DFT results

| compound | space group | method | result |
|---|---|---|---|
| delta-Pd2Al3 | P-3m1 | MEAM (force field) | cell volume per atom 14.8 Å³ per atom |
| C4 Sn2 Ti1 V1 | P3m1 | r2SCAN meta-GGA | density 5.620 g cm⁻³; nearest-neighbor distance averaged over all atoms 2.038 Å; cell length a 3.424 Å; c 11.19 Å; ⟨d⟩ from the V site to its 4 NNs 2.013 Å |